Simulation summary

CdLi$_2$Na$_4$Cl$_8$ (No. 139); SevenNet-0+D3(BJ) (machine-learned potential) (remark: doubtful: the cell and its end members may not have kept one structure); ΔE$_{mix}$ vs. Fm$\bar{3}$m Na$_6$CdCl$_8$ and Fm$\bar{3}$m Li$_6$CdCl$_8$: 24.10 meV/atom
CdLi$_4$Na$_2$Cl$_8$ (No. 139); DFT-PBE (remark: doubtful: the cell and its end members may not have kept one structure); ΔE$_{mix}$ vs. Fm$\bar{3}$m Na$_6$CdCl$_8$ and Fm$\bar{3}$m Li$_6$CdCl$_8$: 22.93 meV/atom